Computed values

According to r2SCAN, vacancy-assisted In migration in Hf in P63/mmc, no. 194 (Hf-site substitutional–vacancy pair, vacancy also on the Hf site) has a m_In, lowest-energy state of 0 μ_B, a ΔV_rel (ground state) of -9.2 Å^3 and a closest In-Hf contact in the lowest-energy structure of 3.10 angstrom.